Computed values

[r²SCAN] In2Zn2AgAu (P3m1, no. 156), on the lattice of AuAgCu2In2: electronic density of states near the Fermi level (within about 0.2 eV) = 0.309 states/eV per atom
[r2SCAN+rVV10] RhScLiSb (F-43m, no. 216): conduction-band effective mass = 0.48 mₑ
[GGA-PBEsol] Co3GeO4 (I-42m): V/N = 11.2 Å³/atom
[r²SCAN] Al3Ag3Co (R3m, no. 160) (remark: doubtful): spin polarization around the Fermi energy = -16.50 %
[HSE06] Fe6BSi2 (P-62m, no. 189), +3% biaxial strain in the (0001) plane, other dimensions held: net magnetic moment μ = 1.69 μB/atom
[HSE06] BiLaPb2O6 (C2/m, no. 12): computed electronic band gap = 2.64 eV
[vdW-DF-cx] La4PdIrSn8 (Cm): electronic density of states near the Fermi level (within about 0.4 eV) = 0.501 states/eV per atom
[PET-OMat-S (machine-learned potential)] Hg6S4SeTe (Cm, no. 8) (remark: without LO-TO splitting): highest optical phonon frequency at Γ = 247 cm-1
[LDA] Sn3Np (P4/mmm, no. 123), +1% biaxial strain in the (100) plane: electronic density of states near the Fermi level (within about 0.4 eV) = 1.824 states/eV per atom, largest single-site spin moment (m_max) = 3.614 μ_B; vs measured: unstrained Sn3Np (AuCu3 type, Pm-3m): ordered moment 0.29 μB (for Np, from Mössbauer effect, not neutrons)
[r²SCAN] Li4Au (I4/m, no. 87): B0 = 30 GPa
[PET-OMat-S (machine-learned potential)] ReTaGe (P-62m, no. 189) (remark: without LO-TO splitting): highest optical phonon frequency at Γ = 300 cm-1
[HSE06] RhGeS (P2_1/c, no. 14), on the lattice of RhSnS: computed min. direct gap = 0.499 eV, median optical transition energy = 2.091 eV